DFT results

According to r2SCAN, RbK3Na4S4 in I4mm (+3.6% shear strain between [100] and [001]) has a lowest optical phonon at the zone centre (negative if imaginary) of 71.38 cm⁻¹, a mean electronic relative permittivity of 3.263 and a long-wavelength refractive index (mean over directions) of 1.806.